Simulation summary

ωB97X-D3(BJ) predicts that gaseous AlCl(NHMe) (name: chloro(methylamido)aluminium) has a Hirshfeld charge on the Al atom of 0.40 e, a Hirshfeld charge on the Cl atom of -0.23 e, a Hirshfeld charge on the methylamido ligand of -0.17 e, a Hirshfeld spin population on the Al atom of 0.83, a Hirshfeld spin population on the Cl atom of 0.09 and a Hirshfeld spin population on the methylamido ligand of 0.08. ωB97M-V//ωB97X-D3(BJ) predicts that gaseous OsF5 (name: osmium pentafluoride) has a ground-state spin multiplicity of 4. r2SCAN predicts that migration of the Pt interstitial in 4H-silicon carbide (path: the lowest for long-range travel within one plane, charge +2) (remark: a rival form or path lies close; not checked against measurements) has a migration barrier at a hydrostatic volume change of -1.5% of 1.996 eV, a migration barrier at a hydrostatic volume change of +1.5% of 2.003 eV, a migration barrier at -2% biaxial strain in the (001) plane of 1.800 eV, a migration barrier at +2% biaxial strain in the (001) plane of 2.114 eV, a migration barrier at -1% strain under uniaxial stress along [100] in the most favourable orientation of 1.971 eV and a migration barrier at +1% strain under uniaxial stress along [100] in the most favourable orientation of 2.028 eV. PBE0-D3(BJ)//ωB97X-D3(BJ) gives gaseous Re(O)Me (name: methyloxorhenium) (remark: not checked against measurements) a vertical electron affinity of 1.06 eV.